Calculated properties

ordered TlAgSe0.5Te0.5 (P-6m2, no. 187); GGA-PBEsol; c44: 16.02 GPa; Poisson's ratio (Voigt–Reuss–Hill average): 0.331; vL (polycrystal): 2.627 km/s; aggregate shear-wave velocity VS: 1.321 km/s; Debye characteristic temperature from elastic data: 147.7 K